First-principles data

* MnCoSn4 [I422]: MACE-MPA-0 (machine-learned potential) average volume per atom 19.5 Å³/atom
* NiCoRu [C2/m], (100) face, 15.7-Å-thick slab: SOGGA (remark: doubtful) work function 4.53 eV